{"compound": "Ta5Cr", "space_group": "P4/mmm", "method": "HSE06", "minimum optical phonon frequency ω_min at the Γ point (imaginary modes negative) [cm⁻¹]": 31.78}